Formula  Symmetry  Theory  Re εr at 633 nm wavelength  ε2 at 633 nm
tetragonal Ag2GeP2  I-42d  DFT (r2SCAN)  22  2.9